Relaxed structures from a DFT study of the etch step (*C)3Si(OH) + H2O(g) → (*C)2Si(OH)2 + *CH (H2O breaking the Si-C back bond) on 4H-SiC(0001), with one H on each top Si atom

They can include metastable forms, forms that only their symmetry keeps from distorting, and reference structures, such as a clean host or a free molecule. Many lattices were held, and may come from another functional. Learned potentials proposed many of the starting structures, and made any amorphous part.

A slab (48 C, 26 H, 2 O and 48 Si atoms), relaxed in r2SCAN+rVV10 with the first 36 atoms held:
124
Lattice="10.6518 0 0 -5.3259 9.2248 0 0 0 27.5" pbc="T T F"
H 0 0 6
H 5.326 0 6
H 2.663 1.537 6
H 7.989 1.537 6
H 0 3.075 6
H 5.326 3.075 6
H -2.663 4.612 6
H 2.663 4.612 6
H 0 6.15 6
H 5.326 6.15 6
H -2.663 7.687 6
H 2.663 7.687 6
C 0 0 7.098
C 5.326 0 7.098
C 2.663 1.537 7.098
C 7.989 1.537 7.098
C 0 3.075 7.098
C 5.326 3.075 7.098
C -2.663 4.612 7.098
C 2.663 4.612 7.098
C 0 6.15 7.098
C 5.326 6.15 7.098
C -2.663 7.687 7.098
C 2.663 7.687 7.098
Si 3.551 0 7.729
Si 8.877 0 7.729
Si 0.888 1.537 7.729
Si 6.214 1.537 7.729
Si -1.775 3.075 7.729
Si 3.551 3.075 7.729
Si 0.888 4.612 7.729
Si 6.213 4.612 7.729
Si -1.775 6.15 7.729
Si 3.551 6.15 7.729
Si -4.438 7.687 7.729
Si 0.888 7.687 7.729
C 3.55 0 9.615
C 8.876 0 9.615
C 0.888 1.538 9.615
C 6.213 1.537 9.615
C -1.775 3.075 9.615
C 3.551 3.075 9.615
C 0.888 4.612 9.615
C 6.214 4.612 9.615
C -1.775 6.15 9.615
C 3.551 6.15 9.615
C -4.438 7.688 9.615
C 0.887 7.687 9.615
Si 0 0.001 10.243
Si 5.326 0 10.244
Si 2.663 1.538 10.243
Si 7.989 1.538 10.245
Si 0 3.075 10.244
Si 5.326 3.075 10.244
Si -2.663 4.612 10.245
Si 2.663 4.613 10.243
Si 0 6.149 10.244
Si 5.327 6.15 10.243
Si -2.663 7.687 10.244
Si 2.662 7.687 10.243
C -0.001 0.001 12.124
C 5.326 -0.001 12.125
C 2.664 1.538 12.124
C 7.988 1.538 12.127
C 0 3.075 12.126
C 5.327 3.075 12.126
C -2.663 4.612 12.128
C 2.663 4.613 12.124
C -0.001 6.149 12.126
C 5.326 6.15 12.127
C -2.664 7.687 12.127
C 2.662 7.687 12.124
Si 1.775 0.002 12.756
Si 7.101 0 12.76
Si -0.888 1.539 12.762
Si 4.439 1.538 12.76
Si 1.775 3.075 12.759
Si 7.102 3.075 12.766
Si -0.888 4.611 12.765
Si 4.438 4.611 12.759
Si -3.55 6.148 12.764
Si 1.775 6.149 12.759
Si -0.887 7.687 12.76
Si 4.437 7.688 12.756
C 1.775 0.003 14.647
C 7.101 0 14.65
C 1.776 3.076 14.648
C 4.436 7.689 14.646
C -0.888 1.538 14.656
C 4.439 1.538 14.651
C 7.106 3.081 14.656
C -0.893 4.61 14.655
C 4.438 4.612 14.651
C -3.55 6.148 14.66
C 1.774 6.15 14.65
C -0.888 7.687 14.653
Si 0 0 15.261
Si 5.327 0.001 15.267
Si 2.664 1.541 15.264
Si 7.987 1.539 15.276
Si 0.001 3.076 15.275
Si 5.33 3.076 15.273
Si -2.661 4.615 15.293
Si 2.661 4.612 15.267
Si -0.002 6.146 15.272
Si 5.321 6.152 15.255
Si -2.663 7.692 15.258
Si 2.66 7.688 15.264
H 5.299 6.163 16.747
H 5.327 -0.001 16.758
H 2.66 1.539 16.755
H 7.983 1.512 16.764
H 0.028 3.064 16.762
H 5.312 3.072 16.762
H 2.66 4.611 16.757
H 0.016 6.162 16.761
H -2.666 7.719 16.751
H 2.669 7.688 16.756
H -5.317 9.21 16.755
O -2.581 4.562 16.915
H 7.591 5.135 17.548
H 6.494 6.868 18.534
O 6.981 6.11 18.876
H -2.914 6.488 19.337

A slab (48 C, 26 H, 2 O and 48 Si atoms), relaxed in r2SCAN+rVV10 with the first 36 atoms held:
124
Lattice="10.6518 0 0 -5.3259 9.2248 0 0 0 27.5" pbc="T T F"
H 0 0 6
H 5.326 0 6
H 2.663 1.537 6
H 7.989 1.537 6
H 0 3.075 6
H 5.326 3.075 6
H -2.663 4.612 6
H 2.663 4.612 6
H 0 6.15 6
H 5.326 6.15 6
H -2.663 7.687 6
H 2.663 7.687 6
C 0 0 7.098
C 5.326 0 7.098
C 2.663 1.537 7.098
C 7.989 1.537 7.098
C 0 3.075 7.098
C 5.326 3.075 7.098
C -2.663 4.612 7.098
C 2.663 4.612 7.098
C 0 6.15 7.098
C 5.326 6.15 7.098
C -2.663 7.687 7.098
C 2.663 7.687 7.098
Si 3.551 0 7.729
Si 8.877 0 7.729
Si 0.888 1.537 7.729
Si 6.214 1.537 7.729
Si -1.775 3.075 7.729
Si 3.551 3.075 7.729
Si 0.888 4.612 7.729
Si 6.213 4.612 7.729
Si -1.775 6.15 7.729
Si 3.551 6.15 7.729
Si -4.438 7.687 7.729
Si 0.888 7.687 7.729
C 3.553 0.005 9.599
C 8.872 0.003 9.618
C 0.887 1.543 9.617
C 6.216 1.535 9.62
C -1.777 3.078 9.626
C 3.563 3.077 9.618
C 0.888 4.609 9.62
C 6.218 4.611 9.622
C -1.777 6.145 9.622
C 3.546 6.151 9.599
C -4.439 7.689 9.607
C 0.88 7.678 9.618
Si -0.001 0.002 10.237
Si 2.67 1.539 10.232
Si 2.669 4.614 10.237
Si 5.316 6.151 10.223
Si -2.658 7.697 10.223
Si 2.658 7.683 10.232
Si -0.005 9.22 10.237
Si 7.987 1.543 10.259
Si -0.004 3.079 10.259
Si 5.341 3.074 10.26
Si -2.662 4.611 10.272
Si -0.006 6.136 10.261
C 0 -0.001 12.114
C 2.678 1.54 12.104
C 2.676 4.614 12.113
C 5.302 6.155 12.086
C -2.655 7.711 12.086
C 2.654 7.677 12.104
C -0.008 9.214 12.113
C 7.988 1.544 12.155
C -0.005 3.079 12.153
C 5.354 3.072 12.16
C -2.672 4.63 12.185
C -0.011 6.124 12.16
Si 1.781 0.012 12.735
Si 1.797 3.075 12.729
Si -3.585 6.211 12.694
Si 4.425 7.688 12.735
Si 1.764 9.206 12.729
Si -0.881 1.527 12.769
Si 4.45 1.532 12.759
Si 4.451 4.611 12.759
Si 1.774 6.137 12.759
Si -0.893 7.675 12.76
Si 7.126 3.088 12.852
Si -0.909 4.597 12.853
C 6.996 6.33 14.536
C 1.787 0.024 14.617
C 4.469 1.517 14.649
C 1.85 3.06 14.591
C 1.778 6.113 14.648
C 4.41 7.69 14.618
C 1.749 9.153 14.592
C -0.869 1.506 14.665
C 4.473 4.599 14.652
H 7.519 5.402 14.703
C -0.894 7.649 14.653
C 7.155 3.017 14.812
C -0.862 4.535 14.807
Si 2.697 1.531 15.242
Si 2.651 7.654 15.241
Si -5.307 9.193 15.245
Si 7.99 1.384 15.254
Si 0.134 2.998 15.266
Si 5.34 3.056 15.318
Si 2.692 4.591 15.251
Si 0.009 6.126 15.317
Si 5.294 6.175 15.258
Si -2.669 7.726 15.261
Si 0.002 9.189 15.252
Si -2.355 4.088 15.903
H 7.973 1.103 16.715
H 2.675 1.544 16.731
H 0.382 2.877 16.723
H 2.669 4.563 16.741
H 5.233 6.228 16.738
H 2.649 7.68 16.731
H -2.685 7.823 16.739
H -5.292 9.166 16.737
H 0.04 9.195 16.742
H 5.237 3.052 16.804
O -3.018 5.3 16.814
H 0.067 6.214 16.802
H 9.121 2.39 17.318
O -1.882 3.279 17.27
H -2.895 5.092 17.747

A slab (48 C, 26 H, 2 O and 48 Si atoms), relaxed in r2SCAN+rVV10 with the first 36 atoms held:
124
Lattice="10.6518 0 0 -5.3259 9.2248 0 0 0 27.5" pbc="T T F"
H 0 0 6
H 5.326 0 6
H 2.663 1.537 6
H 7.989 1.537 6
H 0 3.075 6
H 5.326 3.075 6
H -2.663 4.612 6
H 2.663 4.612 6
H 0 6.15 6
H 5.326 6.15 6
H -2.663 7.687 6
H 2.663 7.687 6
C 0 0 7.098
C 5.326 0 7.098
C 2.663 1.537 7.098
C 7.989 1.537 7.098
C 0 3.075 7.098
C 5.326 3.075 7.098
C -2.663 4.612 7.098
C 2.663 4.612 7.098
C 0 6.15 7.098
C 5.326 6.15 7.098
C -2.663 7.687 7.098
C 2.663 7.687 7.098
Si 3.551 0 7.729
Si 8.877 0 7.729
Si 0.888 1.537 7.729
Si 6.214 1.537 7.729
Si -1.775 3.075 7.729
Si 3.551 3.075 7.729
Si 0.888 4.612 7.729
Si 6.213 4.612 7.729
Si -1.775 6.15 7.729
Si 3.551 6.15 7.729
Si -4.438 7.687 7.729
Si 0.888 7.687 7.729
C 3.55 0 9.615
C 8.877 0 9.615
C 0.888 1.538 9.615
C 6.213 1.537 9.615
C -1.776 3.076 9.615
C 3.551 3.075 9.615
C 0.888 4.613 9.616
C 6.214 4.613 9.616
C -1.775 6.15 9.615
C 3.551 6.15 9.615
C -4.438 7.688 9.615
C 0.888 7.687 9.615
Si 0 0 10.243
Si 5.325 -0.001 10.243
Si 2.664 1.538 10.242
Si 7.989 1.538 10.243
Si 0 3.076 10.243
Si 5.327 3.075 10.244
Si -2.663 4.613 10.245
Si 2.664 4.613 10.244
Si 0 6.15 10.245
Si 5.327 6.15 10.245
Si -2.663 7.687 10.244
Si 2.663 7.687 10.243
C 0.001 0.001 12.124
C 2.664 1.538 12.124
C 7.988 1.538 12.125
C 0.001 3.077 12.126
C 5.327 3.075 12.127
C -2.663 4.614 12.128
C 2.666 4.613 12.126
C 0 6.15 12.128
C 5.326 6.151 12.127
C -2.663 7.688 12.126
C 2.663 7.687 12.124
C -0.001 9.224 12.125
Si 1.776 0 12.758
Si -0.887 1.538 12.755
Si 4.439 1.538 12.759
Si 1.778 3.076 12.755
Si 7.102 3.077 12.764
Si -0.889 4.613 12.764
Si 4.441 4.613 12.763
Si 1.776 6.15 12.76
Si -3.551 6.151 12.766
Si -0.889 7.687 12.763
Si 4.438 7.688 12.759
Si 1.774 9.224 12.756
C 1.776 0.002 14.648
C 7.1 -0.001 14.646
C -0.887 1.538 14.648
C 4.439 1.536 14.649
C 1.779 3.077 14.646
C 4.439 7.689 14.649
C 7.105 3.08 14.656
C -0.894 4.612 14.658
C 4.441 4.613 14.657
C -3.55 6.149 14.654
C 1.776 6.15 14.651
C -0.889 7.686 14.657
Si 0.004 3.077 15.247
Si 0.001 0 15.261
Si 5.326 -0.001 15.267
Si 2.665 1.537 15.263
Si 7.987 1.537 15.253
Si 5.327 3.074 15.273
Si -2.669 4.621 15.291
Si 2.665 4.614 15.268
Si 0 6.149 15.275
Si 5.328 6.152 15.278
Si -2.665 7.688 15.277
Si 2.664 7.688 15.264
H 7.989 1.512 16.745
H 0.036 3.063 16.742
H -0.004 0.009 16.754
H 5.334 0.006 16.758
H 2.661 1.542 16.754
H 5.31 3.054 16.762
H 2.656 4.608 16.758
H 0.024 6.152 16.763
H 5.3 6.174 16.764
H -2.67 7.722 16.763
H 2.664 7.694 16.755
O 7.906 4.751 16.908
H -2.371 4.122 17.56
H -0.868 2.816 18.534
O -1.734 3.113 18.839
H 8.4 2.305 18.923

A slab (48 C, 26 H, 2 O and 48 Si atoms), relaxed in r2SCAN+rVV10 with the first 36 atoms held:
124
Lattice="10.6518 0 0 -5.3259 9.2248 0 0 0 27.5" pbc="T T F"
H 0 0 6
H 5.326 0 6
H 2.663 1.537 6
H 7.989 1.537 6
H 0 3.075 6
H 5.326 3.075 6
H -2.663 4.612 6
H 2.663 4.612 6
H 0 6.15 6
H 5.326 6.15 6
H -2.663 7.687 6
H 2.663 7.687 6
C 0 0 7.098
C 5.326 0 7.098
C 2.663 1.537 7.098
C 7.989 1.537 7.098
C 0 3.075 7.098
C 5.326 3.075 7.098
C -2.663 4.612 7.098
C 2.663 4.612 7.098
C 0 6.15 7.098
C 5.326 6.15 7.098
C -2.663 7.687 7.098
C 2.663 7.687 7.098
Si 3.551 0 7.729
Si 8.877 0 7.729
Si 0.888 1.537 7.729
Si 6.214 1.537 7.729
Si -1.775 3.075 7.729
Si 3.551 3.075 7.729
Si 0.888 4.612 7.729
Si 6.213 4.612 7.729
Si -1.775 6.15 7.729
Si 3.551 6.15 7.729
Si -4.438 7.687 7.729
Si 0.888 7.687 7.729
C 3.551 0 9.615
C 8.877 0 9.615
C 0.888 1.538 9.615
C 6.214 1.537 9.615
C -1.775 3.075 9.615
C 3.551 3.075 9.615
C 0.888 4.613 9.615
C 6.214 4.613 9.615
C -1.775 6.15 9.615
C 3.551 6.15 9.615
C -4.438 7.688 9.615
C 0.888 7.687 9.616
Si 0 0.001 10.244
Si 5.326 0 10.244
Si 2.663 1.538 10.243
Si 7.989 1.537 10.243
Si 0 3.076 10.244
Si 5.326 3.075 10.243
Si -2.663 4.613 10.244
Si 2.663 4.613 10.243
Si 0 6.15 10.245
Si 5.326 6.151 10.243
Si -2.663 7.688 10.244
Si 2.663 7.688 10.244
C 0 0.001 12.126
C 5.325 -0.001 12.127
C 2.663 1.537 12.125
C 7.989 1.537 12.126
C 0.001 3.076 12.127
C 5.326 3.075 12.125
C -2.662 4.613 12.127
C 2.664 4.613 12.124
C 0 6.15 12.128
C 5.326 6.151 12.126
C -2.663 7.688 12.127
C 2.663 7.687 12.126
Si 1.776 0.001 12.761
Si 7.101 0 12.761
Si -0.888 1.538 12.761
Si 4.439 1.537 12.76
Si 1.777 3.076 12.759
Si 7.101 3.075 12.759
Si -0.886 4.613 12.763
Si 4.438 4.613 12.757
Si -3.551 6.151 12.76
Si 1.776 6.15 12.761
Si -0.888 7.687 12.764
Si 4.438 7.688 12.761
C 1.777 3.076 14.649
C 4.437 4.613 14.648
C 1.776 0 14.652
C 7.102 0.001 14.651
C -0.888 1.538 14.652
C 4.439 1.537 14.653
C 7.103 3.079 14.651
C -0.89 4.613 14.658
C -3.549 6.147 14.652
C 1.776 6.151 14.651
C -0.888 7.687 14.656
C 4.439 7.688 14.654
Si 0.001 0.002 15.271
Si 5.327 0 15.273
Si 2.663 1.539 15.269
Si 7.989 1.538 15.272
Si 0.003 3.073 15.269
Si 5.325 3.076 15.26
Si -2.659 4.613 15.255
Si 2.662 4.613 15.269
Si 5.326 6.15 15.262
Si 0.003 6.151 15.279
Si -2.663 7.687 15.277
Si 2.662 7.688 15.271
H 0 0.008 16.76
H 5.33 0.004 16.762
H 2.663 1.542 16.759
H 7.987 1.529 16.761
H 0.027 3.061 16.758
H 5.327 3.086 16.753
H 2.666 4.611 16.759
H 5.326 6.141 16.755
H 0.023 6.154 16.765
H -2.67 7.697 16.766
H 2.663 7.688 16.76
O -2.543 4.615 16.902
H 7.314 4.59 17.445
H -1.358 4.065 18.396
H -0.643 3.069 19.304
O -1.2 3.852 19.325

A slab (48 C, 26 H, 2 O and 48 Si atoms), relaxed in r2SCAN+rVV10 with the first 36 atoms held:
124
Lattice="10.6518 0 0 -5.3259 9.2248 0 0 0 27.5" pbc="T T F"
H 0 0 6
H 5.326 0 6
H 2.663 1.537 6
H 7.989 1.537 6
H 0 3.075 6
H 5.326 3.075 6
H -2.663 4.612 6
H 2.663 4.612 6
H 0 6.15 6
H 5.326 6.15 6
H -2.663 7.687 6
H 2.663 7.687 6
C 0 0 7.098
C 5.326 0 7.098
C 2.663 1.537 7.098
C 7.989 1.537 7.098
C 0 3.075 7.098
C 5.326 3.075 7.098
C -2.663 4.612 7.098
C 2.663 4.612 7.098
C 0 6.15 7.098
C 5.326 6.15 7.098
C -2.663 7.687 7.098
C 2.663 7.687 7.098
Si 3.551 0 7.729
Si 8.877 0 7.729
Si 0.888 1.537 7.729
Si 6.214 1.537 7.729
Si -1.775 3.075 7.729
Si 3.551 3.075 7.729
Si 0.888 4.612 7.729
Si 6.213 4.612 7.729
Si -1.775 6.15 7.729
Si 3.551 6.15 7.729
Si -4.438 7.687 7.729
Si 0.888 7.687 7.729
C 3.55 0 9.615
C 8.876 0 9.615
C 0.887 1.538 9.615
C 6.214 1.537 9.615
C -1.775 3.075 9.615
C 3.551 3.075 9.615
C 0.888 4.612 9.615
C 6.214 4.613 9.615
C -1.775 6.15 9.615
C 3.551 6.15 9.615
C -4.438 7.688 9.615
C 0.887 7.687 9.615
Si 0 0.001 10.243
Si 5.326 0 10.243
Si 2.663 1.538 10.242
Si 7.989 1.538 10.244
Si 0 3.075 10.244
Si 5.327 3.075 10.244
Si -2.663 4.613 10.246
Si 2.663 4.612 10.243
Si 0 6.149 10.244
Si 5.327 6.15 10.244
Si -2.663 7.687 10.244
Si 2.663 7.687 10.242
C -0.001 0.001 12.124
C 5.325 0 12.124
C 2.663 1.538 12.124
C 7.989 1.538 12.125
C 0 3.076 12.126
C 5.327 3.074 12.125
C -2.663 4.613 12.128
C 2.664 4.612 12.125
C 0 6.149 12.126
C 5.327 6.15 12.127
C -2.663 7.686 12.127
C 2.662 7.687 12.124
Si 1.775 0.002 12.755
Si 7.101 0 12.758
Si -0.888 1.539 12.762
Si 4.438 1.538 12.758
Si 1.775 3.076 12.759
Si 7.102 3.074 12.765
Si -0.889 4.612 12.766
Si 4.439 4.611 12.759
Si -3.55 6.148 12.765
Si 1.775 6.149 12.759
Si -0.886 7.687 12.758
Si 4.437 7.689 12.755
C 1.775 0.003 14.647
C 7.101 0.001 14.647
C 4.439 1.538 14.649
C 1.775 3.076 14.649
C 4.436 7.69 14.646
C -0.888 1.538 14.655
C 7.105 3.079 14.654
C -0.895 4.611 14.656
C 4.439 4.612 14.651
C -3.55 6.148 14.664
C 1.774 6.15 14.651
C -0.887 7.687 14.651
Si -0.001 0 15.261
Si 5.327 0.002 15.264
Si 2.664 1.541 15.263
Si 7.987 1.538 15.275
Si 0 3.077 15.276
Si 5.33 3.075 15.27
Si 2.662 4.612 15.266
Si 7.987 4.611 15.296
Si -0.003 6.146 15.272
Si 5.319 6.152 15.257
Si -2.661 7.693 15.253
Si 2.66 7.689 15.263
H 5.288 6.166 16.748
H -2.653 7.727 16.747
H 5.33 0.003 16.755
H 2.662 1.536 16.755
H 7.983 1.509 16.761
H 0.026 3.066 16.763
H 5.308 3.067 16.759
H 2.666 4.613 16.757
H 0.011 6.16 16.761
H 2.667 7.689 16.754
H -5.318 9.21 16.754
O 8.018 4.517 16.915
H -2.97 5.169 17.567
H -3.442 7.1 18.572
O -3.545 6.183 18.854
H 6.157 6.064 18.958

A slab (48 C, 26 H, 2 O and 48 Si atoms), relaxed in r2SCAN+rVV10 with the first 36 atoms held:
124
Lattice="10.6518 0 0 -5.3259 9.2248 0 0 0 27.5" pbc="T T F"
H 0 0 6
H 5.326 0 6
H 2.663 1.537 6
H 7.989 1.537 6
H 0 3.075 6
H 5.326 3.075 6
H -2.663 4.612 6
H 2.663 4.612 6
H 0 6.15 6
H 5.326 6.15 6
H -2.663 7.687 6
H 2.663 7.687 6
C 0 0 7.098
C 5.326 0 7.098
C 2.663 1.537 7.098
C 7.989 1.537 7.098
C 0 3.075 7.098
C 5.326 3.075 7.098
C -2.663 4.612 7.098
C 2.663 4.612 7.098
C 0 6.15 7.098
C 5.326 6.15 7.098
C -2.663 7.687 7.098
C 2.663 7.687 7.098
Si 3.551 0 7.729
Si 8.877 0 7.729
Si 0.888 1.537 7.729
Si 6.214 1.537 7.729
Si -1.775 3.075 7.729
Si 3.551 3.075 7.729
Si 0.888 4.612 7.729
Si 6.213 4.612 7.729
Si -1.775 6.15 7.729
Si 3.551 6.15 7.729
Si -4.438 7.687 7.729
Si 0.888 7.687 7.729
C 8.873 0.01 9.617
C 0.89 1.535 9.599
C 6.209 1.539 9.62
C -1.779 3.079 9.622
C 3.556 3.073 9.618
C 0.891 4.613 9.609
C 6.217 4.613 9.626
C -1.778 6.146 9.622
C 3.556 6.152 9.618
C 0.89 7.691 9.599
C 6.21 7.685 9.62
C -1.78 9.214 9.618
Si -0.001 0.006 10.235
Si 2.662 1.532 10.232
Si 0.005 3.068 10.223
Si 2.667 4.613 10.239
Si 0.005 6.158 10.224
Si 2.661 7.693 10.231
Si -0.002 9.22 10.236
Si 7.98 1.549 10.257
Si 5.331 3.078 10.261
Si 7.986 4.613 10.273
Si 5.331 6.147 10.262
Si -2.672 7.675 10.261
C -0.003 0.011 12.108
C 2.659 1.525 12.104
C 0.016 3.059 12.09
C 2.665 4.613 12.118
C 0.015 6.168 12.091
C 2.658 7.699 12.102
C -0.005 9.215 12.111
C 7.972 1.558 12.154
C 5.332 3.08 12.156
C -2.647 4.613 12.187
C 5.331 6.145 12.157
C -2.68 7.665 12.159
Si 4.43 1.524 12.733
Si 9.755 1.543 12.748
Si 1.787 3.065 12.732
Si -0.826 4.614 12.693
Si 1.785 6.16 12.735
Si 4.428 7.704 12.727
Si 7.091 0.007 12.754
Si 4.428 4.613 12.789
Si -0.897 7.682 12.756
Si -3.56 9.218 12.757
Si 7.097 3.097 12.853
Si 7.095 6.126 12.858
C -0.687 4.614 14.546
C 7.07 0.016 14.642
C 4.395 1.49 14.59
C 9.738 1.555 14.643
C 1.798 3.054 14.618
C 1.793 6.173 14.622
C -0.915 7.671 14.65
C 4.391 7.743 14.58
C -3.581 9.21 14.645
H -1.755 4.608 14.713
C 4.403 4.614 14.692
C 7.032 3.086 14.803
C 7.026 6.136 14.815
Si 10.621 0.006 15.244
Si 2.65 1.508 15.24
Si 0.048 3.043 15.211
Si 0.041 6.181 15.238
Si 2.648 7.719 15.238
Si -0.031 9.221 15.248
Si 7.966 1.537 15.307
Si 5.201 3.005 15.317
Si 2.631 4.615 15.261
Si 5.187 6.233 15.313
Si -2.686 7.687 15.319
Si 7.405 4.61 15.884
H 5.288 0.023 16.739
H 2.659 1.52 16.729
H 0.075 3.071 16.707
H 2.562 4.608 16.748
H 0.07 6.156 16.727
H 4.929 6.501 16.741
H 2.665 7.715 16.727
H 5.278 9.209 16.734
H 8.025 1.443 16.793
H 4.963 2.729 16.751
H -2.631 7.787 16.803
H -1.144 4.362 16.883
O -2.07 4.571 17.028
O 6.204 4.659 17.019
H 6.43 4.243 17.856

A slab (48 C, 26 H, 2 O and 48 Si atoms), relaxed in r2SCAN+rVV10 with the first 36 atoms held:
124
Lattice="10.6518 0 0 -5.3259 9.2248 0 0 0 27.5" pbc="T T F"
H 0 0 6
H 5.326 0 6
H 2.663 1.537 6
H 7.989 1.537 6
H 0 3.075 6
H 5.326 3.075 6
H -2.663 4.612 6
H 2.663 4.612 6
H 0 6.15 6
H 5.326 6.15 6
H -2.663 7.687 6
H 2.663 7.687 6
C 0 0 7.098
C 5.326 0 7.098
C 2.663 1.537 7.098
C 7.989 1.537 7.098
C 0 3.075 7.098
C 5.326 3.075 7.098
C -2.663 4.612 7.098
C 2.663 4.612 7.098
C 0 6.15 7.098
C 5.326 6.15 7.098
C -2.663 7.687 7.098
C 2.663 7.687 7.098
Si 3.551 0 7.729
Si 8.877 0 7.729
Si 0.888 1.537 7.729
Si 6.214 1.537 7.729
Si -1.775 3.075 7.729
Si 3.551 3.075 7.729
Si 0.888 4.612 7.729
Si 6.213 4.612 7.729
Si -1.775 6.15 7.729
Si 3.551 6.15 7.729
Si -4.438 7.687 7.729
Si 0.888 7.687 7.729
C 3.552 0.004 9.599
C 8.873 0.003 9.618
C 0.887 1.543 9.618
C 6.218 1.535 9.62
C -1.777 3.078 9.626
C 3.563 3.077 9.617
C 0.888 4.608 9.62
C 6.219 4.612 9.622
C -1.777 6.145 9.622
C 3.547 6.15 9.599
C -4.44 7.69 9.609
C 0.881 7.678 9.617
Si -0.002 0.004 10.239
Si 2.669 1.54 10.232
Si 2.669 4.613 10.236
Si 5.316 6.151 10.224
Si -2.659 7.696 10.223
Si 2.659 7.683 10.231
Si -0.004 9.221 10.234
Si 7.989 1.544 10.262
Si -0.005 3.078 10.262
Si 5.341 3.073 10.26
Si -2.662 4.61 10.273
Si -0.005 6.136 10.258
C -0.001 0.002 12.118
C 2.676 1.541 12.103
C 2.675 4.613 12.11
C 5.303 6.154 12.09
C -2.657 7.708 12.09
C 2.655 7.677 12.102
C -0.008 9.216 12.108
C 7.99 1.545 12.157
C -0.007 3.077 12.156
C 5.354 3.071 12.158
C -2.671 4.626 12.187
C -0.009 6.125 12.154
Si 1.779 0.015 12.731
Si 1.792 3.075 12.732
Si 7.069 6.202 12.693
Si -0.888 7.677 12.749
Si 4.424 7.69 12.735
Si 1.766 9.208 12.727
Si -0.882 1.529 12.789
Si 4.449 1.533 12.756
Si 4.448 4.607 12.755
Si 1.775 6.137 12.754
Si 7.125 3.082 12.858
Si -0.905 4.597 12.854
C 6.999 6.324 14.546
C 1.783 0.031 14.618
C 4.467 1.518 14.645
C 1.838 3.061 14.589
C 4.467 4.597 14.649
C 1.778 6.115 14.642
C -0.889 7.656 14.643
C 4.41 7.692 14.621
C 1.751 9.157 14.58
C -0.871 1.506 14.691
H -3.115 5.401 14.714
C 7.151 3.017 14.815
C -0.862 4.546 14.803
Si 2.695 1.542 15.239
Si 2.682 4.588 15.247
Si 5.278 6.171 15.237
Si -2.659 7.745 15.211
Si 2.644 7.659 15.237
Si 0.011 9.195 15.244
Si 7.988 1.376 15.311
Si 0.123 3.001 15.314
Si 5.338 3.055 15.319
Si 0.012 6.129 15.308
Si 5.341 9.196 15.26
Si -2.368 4.108 15.886
H 7.887 1.018 16.739
H 2.679 1.546 16.729
H 0.478 2.933 16.749
H 2.665 4.567 16.737
H 5.284 6.208 16.726
H 2.639 7.677 16.726
H -2.698 7.754 16.707
H -5.274 9.14 16.748
H 0.039 9.192 16.734
H 5.221 3.054 16.802
H 0.066 6.227 16.794
H -3.211 6.052 16.882
O 8.839 3.044 17.024
O -2.921 5.149 17.029
H -1.579 3.452 17.863
